With DFT (r2SCAN), we obtain for a dilute Ga solute in NbCrGe (P-62m) (remark: it replaces Ge; with a chemical potential of -0.04 eV for the replaced atom) an enthalpy of solution from the pure element of 0.34 eV.
Calculations on the (100) surface of Ca4GeSe5 (I4, tetragonal) (terminated by GeSe over CaSe, from the bulk band edges) with r2SCAN+rVV10 yield an electron affinity (EA) of 2.8 eV.
Calculations on the Vac(Cs) defect in Cs5BiMo4O16 (C2/c, monoclinic) (8f position, fractional coordinates 0.12, 0.19, 0.95, synthesis conditions most favouring the defect) with r2SCAN with HSE06 band edges yield a defect formation energy of the -1 charge state for E_F at the valence band edge of 2.55 eV.
With DFT (r2SCAN), we obtain for the dilute B(Si) defect in Ti3P-type Nb3Si (P42/n, tetragonal) (remark: with a chemical potential of -1.97 eV for the replaced atom) an enthalpy of solution from the pure element of -1.17 eV.
With DFT (r2SCAN), we obtain for In on Ga's site next to Zn on Ga's site in wurtzite GaN (P63mc) an acceptor ionization energy (0/-) of 0.22 eV.
Calculations on the (111) surface of quaternary Heusler CrFeCoGa (F-43m) (ending in half a plane of Fe over Ga) with DFT (r2SCAN) yield a workfunction of 4.0 eV.
Calculations on the (210) surface of Hf3ZrBN3 (Pm-3m, cubic) (terminated by HfB (out of Hf2BN) over HfZrN2) with DFT (r2SCAN) yield a workfunction of 3.8 eV.
Calculations on the (110) surface of C15 NbCr2 (Fd-3m) (ending in Cr over NbCr and, on the other side, ending in NbCr over Cr) with DFT (r2SCAN) yield an average surface energy of 3.29 J m⁻² and a mean surface stress (f_xx + f_yy)/2 (tension positive) of 3.3 N/m.
Calculations on the Sb(Si)–C(Si) complex in diamond cubic Si with hybrid DFT (HSE06) yield a (+/0) CTL above the VBM of 1.02 eV, a donor ionization energy (+/0) of 0.12 eV, an acceptor ionization energy (0/-) of 1.11 eV and a (0/-) CTL below the CBM of 0.03 eV.
Calculations on Nb3Br8 (P-3m1, trigonal) with hybrid DFT (HSE06) yield a calculated monolayer energy gap of 1.20 eV.
With r2SCAN with HSE06 band edges, we obtain for Al on Zn's site in brannerite-type ZnV2O6 (C2/m) (in the growth that favours it most) (remark: further charges may be stable) a defect formation energy of the +1 charge state for E_F at the valence band edge of -2.08 eV and a defect formation energy of the 0 charge state for E_F at the valence band edge of 1.04 eV.
With DFT (r2SCAN), we obtain for the Ti(Zr)–Ga(Zr) complex in monoclinic ZrO2 an acceptor ionization energy (0/-) of 0.22 eV, a (-/2-) CTL above the VBM of 3.57 eV and a (2-/3-) CTL above the VBM of 4.35 eV.
With r2SCAN+rVV10, we obtain for MoSe2 (P63/mmc, hexagonal) a layer strain upon isolation from the bulk of 0.0 %, an interlayer spacing in the crystal of 6.55 Å and a distance of closest approach between atoms of different layers of 3.75 Å.
With DD-RSH-CAM, we obtain for the F(Se) defect in 3R-WSe2 (R3m, rhombohedral) (Wyckoff site 3a, x = 0, y = 0, z = 0.25) a (+/0) CTL above the VBM of 0.82 eV, a donor ionization energy (+/0) of 0.72 eV, an acceptor ionization energy (0/-) of 1.48 eV and a (0/-) CTL below the CBM of 0.07 eV.
Calculations on In6WO12 (R-3, rhombohedral) with DFT (r2SCAN) yield an energy above the convex hull of 7 meV per atom, a cohesive energy of 4.91 eV atom⁻¹, a mass density of 7.55 g/cm³ and an energy of formation including the spin-orbit interaction of -1.936 eV atom⁻¹.
Calculations on the (001) surface of blödite-type Na2Ni(SO4)2·4H2O (terminated by O over H) with r2SCAN+U yield a specific surface energy of 0.4 J m⁻².
Calculations on the O(Sb) defect in K2AgSb (Cmcm, orthorhombic) (growth conditions most conducive to defect formation) with r2SCAN+rVV10 with HSE06 band edges (remark: further charges may be stable) yield a defect formation energy E^f for a mid-gap Fermi level of 1.86 eV.
With r2SCAN+rVV10 with HSE06 band edges, we obtain for the Sc(Sb) defect in CuScSb2S5 (Cmc21, orthorhombic) (under growth conditions most conducive to the defect, on the 4a site at (0, 0.35, 0.78)) a defect formation energy of the +2 charge state for E_F at the valence band edge of 1.33 eV, a defect formation energy of the 0 charge state for E_F at the valence band edge of 0.66 eV, a defect formation energy of the -1 charge state for E_F at the valence band edge of 2.32 eV and a defect formation energy of the -2 charge state for E_F at the valence band edge of 3.77 eV.
Calculations on the (100) surface of C10H13O11Pr (P-1, triclinic) (terminated by H (out of CH2O2) over H (out of 3 H), 2 O, half a layer of O, 2 H (out of 3 H), H, CHO2 (out of CH2O2) and O, from the bulk band edges) with r2SCAN+rVV10 (remark: 4f levels left out) yield an ionisation energy of 7.0 eV.
Calculations on K3(SeO4)F (I4/mcm, tetragonal) with r2SCAN with HSE06 band edges (remark: only lower bounds) yield an n-type doping limit below the CBM of 0.69 eV.
Calculations on the (001) surface of CaTiO3 (Cmcm, orthorhombic) (terminated by O over Ti2O2, from the bulk band edges) with hybrid DFT (HSE06) yield an electron affinity (EA) of 3.6 eV.
Calculations on the F(S) defect in bulk Janus 2H-MoSeS (growth conditions most conducive to defect formation) with r2SCAN+rVV10 with HSE06 band edges yield a defect formation energy of the +1 charge state for E_F at the valence band edge of 0.82 eV, a defect formation energy of the 0 charge state for E_F at the valence band edge of 1.47 eV and a defect formation energy of the -1 charge state for E_F at the valence band edge of 2.86 eV.
Calculations on the (100) surface of L12 PtCu3 (terminated by 2 Cu over PtCu) with DFT (r2SCAN) yield a workfunction of 4.6 eV.
With DFT (r2SCAN), we obtain for the (001) surface of TmBi2O4Br (P4/mmm) (ending in half a plane of Br over Bi) (remark: 4f levels left out) an isotropic surface stress f (tensile positive) of 0.4 N/m.